First-principles data

DFT-r2SCAN run on TiHCl (Pmmn) finished: width of the transparency window above the lowest plasmon = 0.00 eV, spectral bandwidth of optical hyperbolicity = 0.58 eV, chroma = 6, L* = 67, colour coordinate a* = -5, b* = -3